Simulation summary

## CuH3NCl [I213]
mBEEF results
calculated max. energy gap near EF: 2.693 eV
calculated occupied-unoccupied gap: 2.693 eV